First-principles data

* hcp Zn, (0001) surface plane, slab thickness = 11.6 Å: PBE work function 4.15 eV; vs experiment: work function 4.26 eV ((0001) face, photoelectric)
* W2MoS6, Bi substituting for W (site 1 of 2) in a sheet, 25% Bi: TPSS work function 5.61 eV
* MoP2 [C2/m], (100) surface, 14.7 Å film: PBE work function 4.55 eV
* ordered TaAs0.5P0.5 [Imm2], (100) surface plane, slab thickness = 5.0 Å: r²SCAN work function 4.77 eV
* TiTaGe2Si2 [F222], (110) surface plane, slab thickness = 8.4 Å: LDA work function 4.44 eV
* Li2CuO2 [Immm], (010) surface, 3.7 Å film: PBEsol work function 2.81 eV
* Mo2N [R-3m], (10-11) surface, 12.3 Å film: PBEsol work function 4.01 eV; vs experiment: Mo2N (phase not stated): work function 5.33 eV
* PdNiSi2 [P2_1/m], (001) surface plane, slab thickness = 11.9 Å: PBE work function 4.57 eV
* 3R-AgInO2, (10-10) surface plane, slab thickness = 4.8 Å: PBE work function 5.53 eV
* TaSiC2 [P63mc], (10-10) surface, 8.3 Å film: PBEsol work function 4.97 eV
* rock-salt LaSe [Fm-3m], (110) surface, 6.4 Å film: r²SCAN work function 2.28 eV
* β-CoGa, (110) surface plane, slab thickness = 10.2 Å: r2SCAN+rVV10 work function 4.98 eV